Li2TaNbO6 [Amm2]
functional: MACE-MPA-0 (machine-learned potential)
lowest ω_opt(Γ) (< 0 if imaginary): 60.52 cm^-1

tantalum niobium nitride TaNbN2 [P-6m2, hexagonal], (11-20)-oriented surface, 5.9 Å thin film
functional: PBEsol
mean density of states in a window of roughly ±0.2 eV centred on EF: 0.628 states/eV per atom